hexagonal close-packed Sn | DFT (r2SCAN) | density of electronic states g(E) within roughly 0.2 eV on either side of the Fermi level: 0.496 states/eV per atom | directionally averaged bare plasma frequency: 10.39 eV | ω_p (basal plane): 10.35 eV | c-axis unscreened plasma energy: 10.48 eV | ρ_0λ averaged over transport directions: 6.974 10⁻¹⁶ Ω m² | ρλ perpendicular to the c-axis: 7.063 10⁻¹⁶ Ω m²
hexagonal WC, under an applied pressure of 5 GPa | DFT (LDA) | density of electronic states g(E) within roughly 0.2 eV on either side of the Fermi level: 0.148 states/eV per atom | directionally averaged bare plasma frequency: 3.485 eV | ω_p (basal plane): 3.545 eV | c-axis unscreened plasma energy: 3.364 eV | ρ_0λ averaged over transport directions: 23.30 10⁻¹⁶ Ω m² | ρλ perpendicular to the c-axis: 22.00 10⁻¹⁶ Ω m²
hcp Cd | PBE+D4 | density of electronic states g(E) within roughly 0.2 eV on either side of the Fermi level: 0.303 states/eV per atom
Zn2Li5 (space group R-3m, no. 166), keeping the Li5Sn2 lattice | PW91 | density of electronic states g(E) within roughly 0.2 eV on either side of the Fermi level: 0.473 states/eV per atom
L12 Ag3Mg, -2.4% (001) biaxial strain, out-of-plane dimension fixed | DFT (PBE) | density of electronic states g(E) within roughly 0.2 eV on either side of the Fermi level: 0.278 states/eV per atom | average Fermi velocity: 12.42 10⁵ m/s | mean in-plane stress (negative in compression): -4.645 GPa
CdO (space group Fm-3m, no. 225), under an applied pressure of 4 GPa | BLYP | density of electronic states g(E) within roughly 0.2 eV on either side of the Fermi level: 0.038 states/eV per atom
Sn2Mg3S2 (space group R-3m, no. 166) | DFT (r2SCAN) | density of electronic states g(E) within roughly 0.2 eV on either side of the Fermi level: 0.345 states/eV per atom | C11: 48.08 GPa | C12: 26.49 GPa | C13: 28.34 GPa | C33: 85.47 GPa | C44: 3.43 GPa
NiAs-type CuSn, +2.4% (0001) biaxial strain, out-of-plane dimension fixed | DFT (r2SCAN) | density of electronic states g(E) within roughly 0.2 eV on either side of the Fermi level: 0.312 states/eV per atom | average Fermi velocity: 11.60 10⁵ m/s | directionally averaged bare plasma frequency: 8.199 eV | ω_p (basal plane): 8.510 eV | c-axis unscreened plasma energy: 7.538 eV | ρ_0λ averaged over transport directions: 9.175 10⁻¹⁶ Ω m²
zinc blende SnGe, biaxial ε_∥ = -0.8%, (001) plane | DFT (LDA) | density of electronic states g(E) within roughly 0.2 eV on either side of the Fermi level: 0.057 states/eV per atom
L12 Pt3Y, biaxial ε_∥ = +2%, (001) plane | DFT (PBE) | density of electronic states g(E) within roughly 0.2 eV on either side of the Fermi level: 0.738 states/eV per atom | average Fermi velocity: 3.829 10⁵ m/s | total energy per atom referenced to zero strain: 9.186 meV per atom | mean in-plane stress (negative in compression): 4.020 GPa
CaGa (space group Cmcm) | BLYP | density of electronic states g(E) within roughly 0.2 eV on either side of the Fermi level: 0.594 states/eV per atom | average Fermi velocity: 4.510 10⁵ m/s
TiHf2C3 (space group P-3m1, no. 164) | vdW-DF2 | density of electronic states g(E) within roughly 0.2 eV on either side of the Fermi level: 0.146 states/eV per atom
L12 YAl3 (space group Pm-3m) | DFT (PBE) (remark: doubtful) | density of electronic states g(E) within roughly 0.2 eV on either side of the Fermi level: 0.327 states/eV per atom
Ta2Ru3Ti (space group P-3m1, no. 164) | DFT (PBEsol) | density of electronic states g(E) within roughly 0.2 eV on either side of the Fermi level: 1.118 states/eV per atom | C11: 343.9 GPa | C12: 235.4 GPa | C13: 198.7 GPa | C33: 385.2 GPa | C44: 25.68 GPa
AlRu (space group P3m1, no. 156) | DFT (PBEsol) | density of electronic states g(E) within roughly 0.2 eV on either side of the Fermi level: 0.598 states/eV per atom | average Fermi velocity: 3.621 10⁵ m/s | directionally averaged bare plasma frequency: 4.115 eV | ω_p (basal plane): 4.508 eV | c-axis unscreened plasma energy: 3.187 eV | ρ_0λ averaged over transport directions: 13.04 10⁻¹⁶ Ω m²
face-centered cubic Pd, +2.25% (001) biaxial strain, out-of-plane dimension fixed | DFT (PBEsol) | density of electronic states g(E) within roughly 0.2 eV on either side of the Fermi level: 2.238 states/eV per atom | average Fermi velocity: 2.813 10⁵ m/s | directionally averaged bare plasma frequency: 7.149 eV | ω_p (basal plane): 7.142 eV | c-axis unscreened plasma energy: 7.164 eV | ρ_0λ averaged over transport directions: 4.162 10⁻¹⁶ Ω m²; vs experiment: unstrained Pd (Fm-3m): plasma energy 5.5 eV